Calculated properties

Crystal  Space group  Case  Theory  Remark  Result
Ba₃Ca₃BiSb₂H₃  R32  -  PBEsol  -  bulk modulus 35 GPa
YNi₂SiP  I4mm  -  PBEsol  -  volume 14 Å³ per atom
Ru₅Ni  P6̄m2  +1.2% uniaxial strain along [1-100]  r2SCAN  without LO-TO splitting  highest zone-center phonon 268 cm⁻¹
HfMo₂CN₂  I4mm  on the lattice of HfNb2CN2  HSE12s+SOC  -  density of states within about 0.2 eV of the Fermi level 0.339 states/eV per atom